DFT results

- cubic ScNi$_4$Pt [F$\bar{4}$3m]: DFT-r2SCAN (remark: metallic, and in good metals electrons carry most of the heat) ratio of bulk to shear moduli (K/G) 2.05, longitudinal wave velocity 5.53 km s⁻¹, transverse sound velocity 3.00 km s⁻¹, Debye velocity 3.35 km s⁻¹, characteristic Debye temperature Θ 429 K, κ$_{ph}$,min 1.2 W/(m·K)
- orthorhombic SrEuO(BO$_3$) [Pnma]: DFT-HSE06 calculated E$_g$ (direct) 3.58 eV